DFT results

* In₃Ga₂PSb₄ [Imm2, orthorhombic]: PBEsol bulk modulus B_0 50 GPa
* Mg₂Cd₃S₄Se [R3m, rhombohedral]: PBEsol bulk modulus B_0 57 GPa
* Pb₄CdS₅ [I4, tetragonal]: PET-OMat-S (machine-learned potential) bulk modulus B_0 46 GPa
* Na₅RuO₄ [C2/m, monoclinic]: SevenNet-0 (machine-learned potential) bulk modulus B_0 50 GPa
* Fe₇Ni₂ [P3̄m1, trigonal]: PET-OMat-S (machine-learned potential) bulk modulus B_0 159 GPa
* SrCa3Zn2 [P4mm]: PBEsol bulk modulus B_0 25 GPa
* Nb2VO6 [C2/m]: SevenNet-l3i5 (machine-learned potential) bulk modulus B_0 100 GPa
* Sr₂Al₃ [Cmcm, orthorhombic]: PBEsol bulk modulus B_0 30 GPa